DFT results

HISS gives interstitial hydrogen close to the interface of m-HfO2(001) with amorphous SiO2 (3.2 Å into the amorphous SiO2 from interface 2, bonded to 1 O at charge +1, bonded to 1 Si at charge -1) (remark: one site in one model; one charge is only metastable; its depth differs with its charge; the same calculation in HSE06 missed its lab check) an ε(+1/0) − E_VBM (monoclinic HfO2) of 6.62 eV.